DFT results

PBEsol ΔSCF on r2SCAN+rVV10 geometries predicts that a surface Ni atom (bonded to 6 Al and 4 Ni, and to O of the adsorbate; 0.2 Å below the adsorbate-free surface's top heavy atom; one of 2 alike) beside reacted O2 (split into 2 × O (on Al and Ni)) on bare NiAl(110) (coverage 1.08 per nm²) (remark: its lab check passed, but had no case like this; other products may be lower) has a Ni 2p3/2 BE (vs. EF, one-point calibration to experiment) of 852.49 eV and a Ni 2p3/2 binding energy shift relative to the substrate peak of -0.38 eV.
r2SCAN ΔSCF on r2SCAN+rVV10 geometries gives a surface Ni atom (bonded to 4 Si, and to F of the adsorbate; 0.2 Å above the adsorbate-free surface's top heavy atom) beside reacted MoF6 (split into F4Mo (on Ni and Si) and 2 × F (on Si)) on clean NiSi(010) surface (indexed in Pnma with b as the shortest axis) (coverage 0.89 per nm²) (remark: its lab check passed, but had no case like this; the thin slab distorts; the surface is metastable, as it has a lower form; its calibration, in a metal, may not carry over; other products may be lower) a Ni 2p3/2 BE (vs. EF, one-point calibration to experiment) of 853.11 eV.